We ran ωB97M-V//ωB97X-D3(BJ) on gaseous Ni(CH3N(CH3)NH)Cp and found that its 2S + 1 of the lowest-energy spin state is 1.
When B at the Σ5 (001) twist grain boundary in fcc Cu (one solute atom per 0.64 nm²) is calculated with DFT (r2SCAN) (remark: this method missed its lab check), the segregation energy at the most stable site, relative to an interstitial site in bulk Cu (negative = favorable segregation) is -1.58 eV.
When IrAl (CsCl prototype), Σ5 (310)[001] symmetric tilt GB, Ta on Al site (one segregated atom for every 0.85 nm² of boundary) is calculated with RPBE (remark: not checked against measurements), the min E$_{seg}$ vs. substitutional solute in bulk IrAl (E$_{seg}$ < 0: segregation favored) is -1.45 eV.
When the gas-phase reaction W(NH$_{2}$)$_{2}$Cl$_{4}$ + NH$_{3}$ → W(NH$_{2}$)$_{3}$Cl$_{3}$ + HCl is calculated with CCSD(T)//ωB97X-D3(BJ) (remark: the same calculation in ωB97M-V missed its lab check on activation energies; its basis overbinds saddles with such heavy atoms, so the barrier is probably too low), the 298 K enthalpy of the transition structure for elementary step 2 of 2 on the singlet PES relative to infinitely separated reactants is 9.9 kJ mol⁻¹.
When silicon replacing hafnium neighboring tungsten replacing hafnium in monoclinic hafnia in No. 14 (charge -2, spin 1, about C1 symmetry, nucleus: Hf with 7 O at 2.07 to 2.22 Å, 3.16 Å from the atom with the most spin) is calculated with hybrid DFT (HSE06) (remark: hardly checked against measurements for such a metal; may be spin-contaminated; the isotropic part lacks core polarization), the isotropic component of the ¹⁷⁷Hf hyperfine tensor is 10.9 MHz and the ¹⁷⁷Hf dipolar HFC A$_{dip}$ (A∥ = A$_{iso}$ + 2A_dip) is 0.17 MHz.
When Ga on Hf's site next to Ta on Hf's site in HfZrO4 in Pc (polar orthorhombic phase, Hf and Zr in alternate (001) planes, charge -1, spin 1/2, about C1 symmetry, nucleus: Zr with 7 O at 2.08 to 2.29 Å, 3.39 Å from the atom with the most spin) is calculated with hybrid DFT (HSE06) (remark: hardly checked against measurements for such a metal; the isotropic part is numerically unsure by about 3 MHz; the isotropic part lacks core polarization), the isotropic component of the ⁹¹Zr hyperfine tensor is -7.15 MHz.
We ran DFT (r2SCAN) on a Ga atom (bonded to 4 O; 3.66 Å from the defect) at an O vacancy (charge 0; the missing O was bonded to 1 In, 1 Ga and 1 Zn; nearest metals In at 1.3 Å, Ga at 1.7 Å, Zn at 3.2 Å, In at 3.4 Å and Zn at 3.5 Å) in a-InGaZnO (In:Ga:Zn = 1:2:1) (remark: such values missed their lab check; a learned potential made the glass; includes a lasting rearrangement of the glass) and found that its C_Q (e²qQ/h) of ⁷¹Ga is 14.4 MHz and its EFG asymmetry parameter η is 0.49.
When the gas-phase ion-pair formation e⁻ + GaCl2(NMe2) → GaCl2⁻ + NMe2⁺ (rearranged) + e⁻ is calculated with r2SCAN-D4//ωB97X-D3(BJ) (remark: not checked against measurements), the reaction threshold energy from thermochemistry at 0 K is 5.95 eV.
When the aqueous cleavage of the Si-Si bond of SiH-Si at a corner of a ten-atom cage cut from silicon and capped with H, as on a (111) face (a cluster model of silicon) by acid hydrolysis with H3O⁺ (3 extra explicit H2O, [etchant] = 1 M, direct route, no adduct) is calculated with PBE0-D3(BJ)/SMD//B3LYP-D4 (remark: this method missed its lab check; probably too high, as the hydronium must stay beside the bond), the Gibbs free energy of the reactant complex relative to the separated reactants at 25 °C is 33.5 kJ mol⁻¹, the ΔG(TS) relative to separated reactants (Si–O formation, Si–Si scission, H transfer, 25 °C) is 195.3 kJ mol⁻¹ and the product-complex free energy at 25 °C, referenced to the free reactants is 22.7 kJ mol⁻¹.
When an N atom (bonded to 2 C and Hf, and to Ta of the surface; one of 2 alike) of intact adsorbed HfCp(NMe2)3 on pristine tantalum (110) substrate (adsorbed at an areal density of 0.81/nm²) is calculated with RPBE ΔSCF on r2SCAN+rVV10 geometries (remark: its lab check passed, but had no case like this; partly dissociated, with a bond stretched by over 18%), the E$_{B}$(N 1s) (E$_{F}$ = 0, calibrated to one experimental line) is 398.74 eV.
When an isolated W adatom on a pseudomorphic Ru monolayer on Pt(111) is calculated with DFT-PBEsol (remark: the adatom is metastable, as it's lower once it enters or rearranges the surface; the added element's arrangement is assumed), the place-exchange energy with a surface atom is -0.973 eV.
We ran r2SCAN molecular dynamics on the N primary knock-on atom (PKA) in hexagonal gallium(III) nitride in No. 186 (wurtzite, PKA bonded to 4 Ga, 192-atom supercell at 0 K, recoil direction [0.45 -1 0.55 0.56], 32° from the direction to a bonded neighbor, impact parameter 1.0 Å with the Ga atom 1.6 Å ahead) and found that its max. PKA displacement (E$_{PKA}$ = 11.9 eV) is 1.44 angstrom, its max. PKA displacement (E$_{PKA}$ = 14.3 eV) is 1.73 angstrom, its max. PKA displacement (E$_{PKA}$ = 15.7 eV) is 2.46 angstrom and its max. PKA displacement (E$_{PKA}$ = 17.2 eV) is 2.87 angstrom.
When carbon replacing silicon in β-silicon nitride (spin state with total moment 1 μB for defect charge +1 and 0 μB for defect charge 0) is calculated with HISS (remark: this method missed its lab check), the (+/0) thermodynamic transition level above the valence band edge is 1.02 eV and the (+/0) thermodynamic transition level below the conduction band edge is 5.60 eV.
We ran DFT (r2SCAN) on Ti-site Co at the (131) twin boundary in the C54 phase of TiSi$_{2}$ (area per solute 0.73 nm², axis convention a < b < c) (remark: not checked against measurements) and found that its Rice-Wang change in cleavage work per impurity atom (negative when embrittling), impurity left in place on cleavage is -0.37 eV, its change in work of separation per unit area (solute left in its as-cleaved position) is -0.08 J/m^2 and its ΔE$_{seg}$,surf vs substitutional site in bulk TiSi$_{2}$, as-cleaved solute position, negative if bound is -1.13 eV.
When a C atom (bonded to H and 2 C, and to 2 Mo of the surface; one of 2 alike) of intact adsorbed Ru(acac)3 on pristine molybdenum (110) substrate (adsorbed at an areal density of 0.65/nm²) is calculated with PBEsol ΔSCF on r2SCAN+rVV10 geometries (remark: not checked against measurements; partly dissociated, with a bond stretched by over 18%; at best metastable, as a reacted form is lower), the C 1s BE shift from C with 4 bonded H neighbors in CH$_{4}$ vapor (WF of the adsorbate-free surface added) is -1.60 eV.
We ran r2SCAN+rVV10 on an M-phase (P21/c) HfO$_{2}$ ($\bar{1}$11) film with 6 layers of metal ions and vacuum on both sides (each face with 2 H$_{2}$O taken up, 2 Al-for-Hf substitution plus 1 O vacancy per 44 Å² cell, dopants at the surface) (remark: not checked against measurements; includes a lasting rearrangement of the host; sensitive to the arrangement of H) and found that its doping-induced change in the vacuum level difference (dopant-side surface minus opposite surface) is -0.82 eV.